Simulation summary

Formula; Symmetry; System; Theory; Remark; A_iso(²⁹Si) [MHz]; A_dip(²⁹Si) (A∥ = A_iso + 2A_dip) [MHz]
diamond cubic Si; Fd-3m; Ag on Si's site, charge 0, spin 1/2, about Cs symmetry, nucleus: Si with 4 Si at 2.35 to 2.36 Å, 3.78 Å from the atom with the most spin, mean of 4 alike; r²SCAN on HSE06 geometries; "not the lowest state that a search found; not HSE06's ground state; may be spin-contaminated; sensitive to the k-mesh; rough, as it's sensitive to the k-mesh; the isotropic part lacks core polarization"; -23.8; -4.41